Simulation summary

| Compound | Symmetry | Case | Functional | Result |
|---|---|---|---|---|
| Y4Te3S4 | C2/m | +3.6% shear strain between [100] and [010] | r2SCAN meta-GGA | theoretical min. direct gap 1.754 eV |
| ordered Sr0.5Ca0.5S | R-3m | +2% biaxial strain parallel to (10-10) | DFT (PBEsol) | theoretical min. direct gap 2.845 eV |
| CaAu2In | Fm-3m | - | r2SCAN meta-GGA | crystal density 10.67 g/cm3; mean nearest-neighbour distance 3.027 Å; a-axis length 6.991 Å; average Au-site bond length (8 nearest neighbors) 3.027 Å |
| SrNiAgGa | R3m | - | MACE-MPA-0 (machine-learned potential) | elastic stiffness coefficient c44 16.17 GPa; Voigt-Reuss-Hill Poisson ratio ν_VRH 0.306; longitudinal wave speed c_L in a polycrystal 3.601 km s⁻¹; transverse acoustic velocity v_T in polycrystalline form 1.903 km s⁻¹; Θ_D (elastic) 224.3 K |
| L12 TiIr3 | Pm-3m | under 5 GPa | HSE06 hybrid DFT | electronic DOS in a window of about ±0.2 eV centered on the Fermi energy 0.477 states/eV per atom; mean magnitude of the group velocity on the Fermi surface 5.853 10⁵ m/s |
| RbK2LaCl6 | R3 | ε = +4.5% along [0001], all other strain components zero | r2SCAN meta-GGA | theoretical min. direct gap 5.241 eV |
| Ba3In2As3P | C2 | - | HSE06 hybrid DFT | volume 31.9 Å3/atom |
| SrCa2Al | P4mm | - | PET-OMAD-S (machine-learned potential) | volume 35.0 Å3/atom |